First-principles data

[r²SCAN] hafnium(IV) sulfide (HfS₂), 2D form: EA = 5.03 eV
[OFR2] Ti₂NbCN₂ (space group I4/mmm, no. 139), Cᵢ (q = 0) center, 30-atom cell: density of states within about 0.4 eV of the Fermi energy = 0.357 states/eV per atom
[r²SCAN] Zr2Pt3NiSi4 (space group P-4m2), Pd substituting for Ni, 1 in 4: energy of substitution = 0.16 eV
[r²SCAN] Pd₉AgSn₂ (space group P4/mmm, no. 123), Co_Pd center (site 2 of 4), 1 in 18: density of states within about 0.4 eV of the Fermi energy = 0.670 states/eV per atom, spin polarization near the Fermi level = -6.37 %, maximum atom-resolved spin moment = 1.994 μB